Calculated properties

| Crystal | Symmetry | Theory | Result |
|---|---|---|---|
| EuZnH4 | Pnma | r2SCAN | electric field gradient Vzz at Eu 5.89 ×10²¹ V/m²; η of the EFG at Eu 0.41; magnitude of the Eu quadrupole coupling constant 129 MHz; max. NQR freq. (Eu) 37.4 MHz; electric field gradient Vzz at Zn -3.16 ×10²¹ V/m²; η of the EFG at Zn 0.20 |
| Mn2PdTe4 | C2/m | r2SCAN | electric field gradient Vzz at Mn 0.31 ×10²¹ V/m²; η of the EFG at Mn 0.69; magnitude of the Mn quadrupole coupling constant 2.45 MHz; max. NQR freq. (Mn) 0.683 MHz; electric field gradient Vzz at Pd -0.74 ×10²¹ V/m²; η of the EFG at Pd 0.35 |
| Ni2Pd5 | C2/c | r2SCAN | electric field gradient Vzz at Ni -2.53 ×10²¹ V/m²; η of the EFG at Ni 0.10; magnitude of the Ni quadrupole coupling constant 9.90 MHz; max. NQR freq. (Ni) 4.96 MHz |
| NbTeSe4 | No. 15 | r2SCAN+rVV10 | electric field gradient Vzz at Nb -4.41 ×10²¹ V/m²; η of the EFG at Nb 0.14; magnitude of the Nb quadrupole coupling constant 34.1 MHz; max. NQR freq. (Nb) 5.67 MHz; electric field gradient Vzz at Te 31.9 ×10²¹ V/m²; η of the EFG at Te 0.64 |
| C16H17AlBrNS | No. 2 | r2SCAN+rVV10 | electric field gradient Vzz at Br 74.2 ×10²¹ V/m²; η of the EFG at Br 0.13; magnitude of the Br quadrupole coupling constant 554 MHz; max. NQR freq. (Br) 278 MHz |
| CoZnSrF6 | No. 163 | r2SCAN+U | electric field gradient Vzz at F -5.41 ×10²¹ V/m²; η of the EFG at F 0.37 |
| Fe2GeP | No. 14 | r2SCAN | electric field gradient Vzz at Ge 8.63 ×10²¹ V/m²; η of the EFG at Ge 0.51; magnitude of the Ge quadrupole coupling constant 40.9 MHz; max. NQR freq. (Ge) 6.67 MHz; electric field gradient Vzz at P -4.31 ×10²¹ V/m²; η of the EFG at P 0.69 |
| InHgS | No. 12 | r2SCAN+rVV10 | electric field gradient Vzz at In -15.4 ×10²¹ V/m²; η of the EFG at In 0.56; magnitude of the In quadrupole coupling constant 288 MHz; max. NQR freq. (In) 46.8 MHz; electric field gradient Vzz at S -4.18 ×10²¹ V/m²; η of the EFG at S 0.03 |